Computed values

| formula | space group | case | method | remark | result |
|---|---|---|---|---|---|
| TaNb3Se8 | P2/m | - | PW91 | - | density of states within about 0.4 eV of the Fermi level 0.650 states/eV per atom |
| MnFe2Pd4Ni5 | Pmm2 | +2% biaxial strain in the (001) plane | DFT-PBE | - | density of states within about 0.4 eV of the Fermi level 0.779 states/eV per atom; spin polarisation near the Fermi level -49.95 %; largest spin moment on one atom 3.648 μB |
| Al2B4N5P | Cm | at 1.5 GPa | DFT-PBEsol | - | density of states within about 0.4 eV of the Fermi level 0.089 states/eV per atom |
| hexagonal TaHfC2 | P-6, No. 174 | on the lattice of TaNbC2 | DFT-PBEsol | - | density of states within about 0.4 eV of the Fermi level 0.489 states/eV per atom |
| trigonal Nb6CN2 | P312, No. 149 | - | WC | - | density of states within about 0.4 eV of the Fermi level 0.368 states/eV per atom |
| rhombohedral Li2Pd3SC8 | R-3m, No. 166 | - | DFT-PBE | - | density of states within about 0.4 eV of the Fermi level 0.568 states/eV per atom |
| InBN2 | P-6m2 | - | DFT (LDA) | - | density of states within about 0.4 eV of the Fermi level 0.302 states/eV per atom |
| monoclinic MoReS4 | C2/m, No. 12 | -1% uniaxial strain along [001] | r2SCAN+D3(BJ) | - | density of states within about 0.4 eV of the Fermi level 0.414 states/eV per atom; energy relative to the unstrained cell 0.828 meV/atom; uniaxial stress, positive in tension -1.502 GPa |
| trigonal Mo2ZrN3 | P-3m1, No. 164 | - | DFT-PBEsol | - | density of states within about 0.4 eV of the Fermi level 0.547 states/eV per atom |
| trigonal GeSi9C2 | P3m1, No. 156 | +2.25% biaxial strain in the (0001) plane | GFN1-xTB (tight binding) | - | density of states within about 0.4 eV of the Fermi level 0.074 states/eV per atom; energy relative to the unstrained cell 11.03 meV/atom; mean in-plane stress, positive in tension 4.313 GPa |
| trigonal SnZr2MoS8 | P3m1, No. 156 | - | rev-vdW-DF2 | - | density of states within about 0.4 eV of the Fermi level 0.261 states/eV per atom |
| tetragonal Fe2PtNi9 | P4/mmm, No. 123 | +3% biaxial strain in the (100) plane | DFT-PBEsol | - | density of states within about 0.4 eV of the Fermi level 1.108 states/eV per atom; spin polarisation near the Fermi level -51.80 %; largest spin moment on one atom 2.834 μB; energy relative to the unstrained cell 14.73 meV/atom; mean in-plane stress, positive in tension 6.699 GPa |
| triclinic Ta2NbWO8 | P-1, No. 2 | - | DFT-PBEsol | - | density of states within about 0.4 eV of the Fermi level 0.426 states/eV per atom |
| trigonal Hf8Al4CN3 | P-3m1, No. 164 | +4.5% biaxial strain in the (0001) plane, other dimensions held | DFT-PBEsol | - | density of states within about 0.4 eV of the Fermi level 0.348 states/eV per atom; energy relative to the unstrained cell 65.93 meV/atom; mean in-plane stress, positive in tension 14.02 GPa |
| Mo2Ga5 | P4/mbm | +1.8% shear strain between [100] and [001] | DFT-PBEsol | - | density of states within about 0.4 eV of the Fermi level 0.471 states/eV per atom; energy relative to the unstrained cell 0.675 meV/atom; shear stress 0.779 GPa |
| hexagonal AlB5Sb6 | P-62m, No. 189 | - | r2SCAN+rVV10 | - | density of states within about 0.4 eV of the Fermi level 0.111 states/eV per atom |
| Au3CuSn4 | Pmma | - | DFT-PBEsol | - | density of states within about 0.4 eV of the Fermi level 0.365 states/eV per atom |
| monoclinic WTa3S3Se5 | Pm, No. 6 | - | r2SCAN+rVV10 | - | density of states within about 0.4 eV of the Fermi level 0.459 states/eV per atom |
| trigonal Al2NAs | P3m1, No. 156 | on the lattice of Al2NP | DFT-r2SCAN | - | density of states within about 0.4 eV of the Fermi level 0.199 states/eV per atom |
| Ti2TaMoAl12 | P4/mmm | - | DFT-PBEsol | - | density of states within about 0.4 eV of the Fermi level 0.349 states/eV per atom |
| triclinic Cd2SnGeAs4 | P1, No. 1 | - | DFT-PBEsol | - | density of states within about 0.4 eV of the Fermi level 0.184 states/eV per atom; energy relative to the I-4 order 51.60 meV/atom |
| cubic Ti2C | Fd-3m, No. 227 | -1.6% biaxial strain in the (110) plane | DFT-PBEsol | - | density of states within about 0.4 eV of the Fermi level 0.530 states/eV per atom; energy relative to the unstrained cell 6.970 meV/atom; mean in-plane stress, positive in tension -5.299 GPa |
| trigonal Mo3ReS4Se4 | P3m1, No. 156 | +2% biaxial strain in the (0001) plane, other dimensions held | PBE+D3(BJ) | doubtful | density of states within about 0.4 eV of the Fermi level 0.298 states/eV per atom |
| monoclinic Sc5YN6 | C2/m, No. 12 | +3% uniaxial strain along [100] | DFT-PBEsol | - | density of states within about 0.4 eV of the Fermi level 0.042 states/eV per atom; energy relative to the unstrained cell 10.62 meV/atom; uniaxial stress, positive in tension 9.240 GPa |
| tetragonal CoNi2Al3 | P4/mmm, No. 123 | - | DFT-PBEsol | - | density of states within about 0.4 eV of the Fermi level 0.488 states/eV per atom; spin polarisation near the Fermi level 5.79 %; largest spin moment on one atom 0.330 μB |
| NbV2WSi8 | Pmmm | - | DFT-r2SCAN | - | density of states within about 0.4 eV of the Fermi level 0.318 states/eV per atom |
| HfTiTa2Nb2C6 | P3m1 | +1.2% uniaxial strain along [0001] | r2SCAN+SOC | - | density of states within about 0.4 eV of the Fermi level 0.290 states/eV per atom |
| Hf5CuSn3 | P63/mcm | at 4 GPa | DFT-PBEsol | - | density of states within about 0.4 eV of the Fermi level 0.683 states/eV per atom |
| monoclinic TaPO | C2/m, No. 12 | - | DFT-PBE | - | density of states within about 0.4 eV of the Fermi level 0.325 states/eV per atom |
| monoclinic Al8C3Si3 | Cm, No. 8 | +2% biaxial strain in the (001) plane | RPBE | - | density of states within about 0.4 eV of the Fermi level 0.187 states/eV per atom |
| monoclinic Co3Ni2Si10 | C2/m, No. 12 | - | DFT-PBE | - | density of states within about 0.4 eV of the Fermi level 0.207 states/eV per atom |
| orthorhombic Fe3Co4PtPd4 | Pmm2, No. 25 | -0.75% biaxial strain in the (010) plane | DFT-r2SCAN | - | density of states within about 0.4 eV of the Fermi level 0.593 states/eV per atom; spin polarisation near the Fermi level -51.03 %; largest spin moment on one atom 3.262 μB |